First-principles data

compound & space group & system & theory & remark & result \\
\hline
hafnium zinc oxide (Hf₃ZnO) & Cmcm & (110) surface plane, 6.4 Å thick layer & vdW-DF-C09 & - & density of states within about 0.2 eV of the Fermi level 0.999 states/eV per atom \\
intermetallic Zn₇Al & I4/mmm & (100) surface plane, 5.8 Å thick layer & GGA-PBEsol & doubtful & density of states within about 0.2 eV of the Fermi level 0.349 states/eV per atom \\
AuCu3-type YbIn₃ & - & (111) surface plane, 7.9 Å thick layer & MVS & - & density of states within about 0.2 eV of the Fermi level 0.521 states/eV per atom \\
intermetallic Hf₂RuAu₆ & C2/m & (001) surface plane, 12.4 Å thick layer & r²SCAN & - & density of states within about 0.2 eV of the Fermi level 0.330 states/eV per atom \\
intermetallic Mg₂Co₃Ga & - & (101̄0)-oriented film, thickness t ≈ 8 Å (ordered-cell indices), Fe substitution at the outermost Co sites & HSE06 & - & density of states within about 0.2 eV of the Fermi level 0.289 states/eV per atom; spin polarisation near the Fermi level 14.57 %; largest spin moment on one atom 2.910 μB \\
intermetallic AgCuNiSn & R3̄m & (101̄0) surface plane, 5.0 Å thick layer & r²SCAN & - & density of states within about 0.2 eV of the Fermi level 0.620 states/eV per atom \\
intermetallic Zr₂Pd₃NiAl₂ & P3m1 & (112̄0) surface plane, 8.4 Å thick layer & r²SCAN & - & density of states within about 0.2 eV of the Fermi level 0.616 states/eV per atom \\
titanium germanide (Ti₂Ge) & I4/mcm & (101) surface plane, 15.6 Å thick layer & r²SCAN & - & density of states within about 0.2 eV of the Fermi level 0.629 states/eV per atom \\
Ca & - & (0001)-oriented film, approximately 13 Å thick, with Sr on the outermost Ca sites & LDA & - & density of states within about 0.2 eV of the Fermi level 1.585 states/eV per atom \\
manganese iron germanide (Mn₂FeGe) & F4̄3m & (110) surface plane, 4.0 Å thick layer & r²SCAN & - & density of states within about 0.2 eV of the Fermi level 0.678 states/eV per atom; spin polarisation near the Fermi level -33.28 %; largest spin moment on one atom 4.184 μB \\
intermetallic RhPtNi₂ & I4̄m2 & (100) surface plane, 7.3 Å thick layer & optB88-vdW & - & density of states within about 0.2 eV of the Fermi level 1.936 states/eV per atom; spin polarisation near the Fermi level -25.05 %; largest spin moment on one atom 0.632 μB \\
VCr & - & (010) film, about 10 Å thick ({110} on the underlying cubic axes), with W for the outermost Cr & r²SCAN & - & density of states within about 0.2 eV of the Fermi level 0.732 states/eV per atom \\